First-principles data

When Ga1 Sn1 V6 in Pm-3 is calculated with r2SCAN, the net spin moment is 0.00 μB/atom.
When Ag3 Ge2 P6 Sn3 in I-43m is calculated with r2SCAN, the net spin moment is 0.00 μB/atom.
When orthorhombic CuSe is calculated with r²SCAN+rVV10, the net spin moment is 0.00 μB/atom.
When ScHf5N3 in C2/m is calculated with r2SCAN, the net spin moment is 0.00 μB/atom.
When AgCuCdSnSe4 in I-4 is calculated with r²SCAN+rVV10, the net spin moment is 0.00 μB/atom.
We ran r2SCAN on vacancy-ordered double perovskite Cs2HfI6 and found that its net spin moment is 0.00 μB/atom.
We ran r2SCAN on Al1 Sr1 Zn1 in C2/m and found that its net spin moment is 0.00 μB/atom.
When Al4 Cd1 S1 Sb4 in Imm2 is calculated with r2SCAN, the net spin moment is 0.00 μB/atom.
We ran r²SCAN+rVV10 on K1 La1 O8 W2 in C2/m and found that its net spin moment is 0.00 μB/atom.
When La8Ti8Sb7PO48 in P312 is calculated with HSEsol, the net spin moment is 0.00 μB/atom.
We ran HSE06 on La17Sc6MoO36 in P1 (remark: the magnetic order is undecided) and found that its net spin moment is 0.05 μB/atom.
We ran r²SCAN+U on Co1 Li4 O6 Sb1 in C2 and found that its net spin moment is 0.00 μB/atom.